DFT results

We ran the RPA on the bulk modulus (on r2SCAN's orbitals) on Sr2Pt2Ge (space group C2/c) and found that its B_RPA is 76.6 GPa. When Cu₂Si (space group #189) is calculated with the RPA on the bulk modulus (on r2SCAN's orbitals), the B_RPA is 138.9 GPa.